First-principles data

| formula | case | method | remark | ³¹P Fermi contact hyperfine constant [MHz] | axial hyperfine parameter b of phosphorus-31 (with A∥ = a + 2b) [MHz] |
|---|---|---|---|---|---|
| InP | Mg(In)-V(P), charge +1, spin 1/2, about C3v symmetry, nucleus: P with 4 In at 2.55 to 2.56 Å, 6.31 Å from the atom with the most spin, mean of 6 alike | HSE06 | this charge is never the stable one; the isotropic part lacks core polarization | 13.7 | 1.21 |